Computed values

PbBiO2Cl (Cmcm), -1% biaxial strain in the (100) plane
functional: PBEsol
strain energy per atom: 1.771 meV per atom
⟨σ_∥⟩ (tension positive): -1.262 GPa